According to BEEF-vdW, on RPBE's structures, the (001) surface of Ba2Cu5Si4 [C2/m] (slab: large) has an adsorption energy of H2O by BEEF-vdW of -0.66 eV, an adsorption energy of NH3 by BEEF-vdW of -0.69 eV and an adsorption energy of H2O less that of NH3 by BEEF-vdW of 0.023 eV.